First-principles data

Within DFT-r2SCAN, AlGaTi₄ (P4/mmm, no. 123) is found to have a L* (CIELAB colour) of 79, a CIE a* of 1, a colour coordinate b* of 1 and a C* value in CIELAB color space of 1.

Within r2SCAN+rVV10 shifted to the HSE06 gap, Sn3O4 (P21/c) is found to have a 589 nm refractive index along an indicatrix axis inclined at 19° to a of 2.40, a n (λ = 589 nm, E at 15° to c) of 2.59 and a refractive index n along [010] at λ = 589 nm of 2.60.

Sn₂AgNaBr₆ (R3, no. 146) was studied in r2SCAN+rVV10, where its effective mass of electrons in the (001) plane equals 0.98 m0 and its conduction-band effective mass along c equals 0.82 m0.

Within r2SCAN+U, U2PuO6 (Immm) is found to have a net magnetization of 0.77 T.

Within r2SCAN+rVV10, Zn₆Eu₁₁As₁₂ (C2/m, no. 12) is found to have a mean Bader charge on europium atoms of 1.33 e, a mean Bader charge on zinc atoms of 0.31 e and a mean Bader charge on arsenic atoms of -1.38 e.

InAg₂Y₆ (Immm, no. 71) was studied in DFT-r2SCAN, where its first-neighbor distance r(Ag–Ag) equals 2.71 Å, its minimum yttrium–silver bond distance d_min equals 2.88 Å and its minimum yttrium–indium bond distance d_min equals 3.18 Å.

Within r2SCAN shifted to the HSE06 gap, ErSrIO₆ (P-31c, no. 163) is found to have an index of refraction at 589 nm for light polarized perpendicular to the c-axis of 1.82 and an index of refraction along c at a wavelength of 589 nm of 1.75.

Within DFT-r2SCAN, AlVMn₂ (P4/mmm, no. 123) is found to have a free-carrier plasma energy without interband screening of 3.95 eV, a lowest unscreened intraband plasma energy over electric-field directions of 3.75 eV, a lowest plasmon energy of 17.23 eV, a solar absorptance of an opaque sample of 47 %, a VLT (10 nm film) of 23 % and a spectral width of the hyperbolic regime of 0.00 eV.

Within DFT-r2SCAN, Rh₂Y₂O₇ (Fd-3m, no. 227) is found to have a magnetic moment of 0.18 μB/atom.

Within DFT-r2SCAN, Hg₃Eu (P6₃/mmc, no. 194) is found to have a density of states at the Fermi level of 0.57 per eV per atom.

Sn₂OCN₂ (Pccn, no. 56) was studied in DFT-HSE06, where its calculated band gap Eg equals 1.99 eV.

Sn₄In₄Ag (I-42m, no. 121) was studied in DFT-r2SCAN, where its silver 4d occupation number per atom equals 9.7, its centroid of the occupied Ag 4d PDOS (EF = 0) equals -5.76 eV, its indium 5s occupation number per atom equals 1.3, its centroid of the occupied In 5s PDOS (EF = 0) equals -5.22 eV, its indium 5p occupation number per atom equals 1.9 and its centroid of the occupied In 5p PDOS (EF = 0) equals -3.42 eV.